Computed values

* Bi12SiO20 (I23): DFT-r2SCAN average electron effective mass 0.82 m0; vs experiment: electron mass 14 m_e (photocarrier kinetic response)
* Zn₂AgLa₃ (P4/mmm, No. 123): DFT-r2SCAN Ag-site V_zz -1.31 ×10²¹ V/m², asymmetry parameter η of the Ag EFG tensor 0.00, Zn-site V_zz 0.71 ×10²¹ V/m², asymmetry parameter η of the Zn EFG tensor 0.00, Zn quadrupolar coupling magnitude 2.08 MHz, position of the highest-frequency peak in the zinc NQR spectrum 0.624 MHz
* Au₃LaCa₂ (P4/mmm, No. 123): DFT-r2SCAN nearest-neighbour Ca–Au distance 3.14 Å, nearest-neighbour La–Au distance 3.21 Å
* AgMg₂La₃ (Cmmm, No. 65): DFT-r2SCAN density of states at the Fermi level 0.78 per eV per atom
* Nb12Al3Sn (Pmmm), 119Sn Mössbauer spectrum: DFT-r2SCAN Sn Mössbauer shift δ (w.r.t. CaSnO₃ or SnO₂) 1.43 mm/s, quadrupole splitting ΔE_Q of Sn -0.17 mm/s, Sn-site V_zz 1.83 ×10²¹ V/m², asymmetry parameter η of the Sn EFG tensor 0.86
* AlSc₃N₂ (P6₃/mmc, No. 194): DFT-r2SCAN bulk modulus K 134 GPa
* Al₄Co₂Fe (I4/mmm, No. 139): DFT-r2SCAN Curie temperature 700 K, magnetic ordering temperature in the mean-field approximation 916 K, Curie–Weiss temperature -924 K, bandwidth of the spin-wave dispersion 748 meV
* weberite-type NbPr₃O₇: DFT-r2SCAN Nb-site V_zz 5.94 ×10²¹ V/m², asymmetry parameter η of the Nb EFG tensor 0.49, Nb quadrupolar coupling magnitude 46.0 MHz, position of the highest-frequency peak in the niobium NQR spectrum 7.51 MHz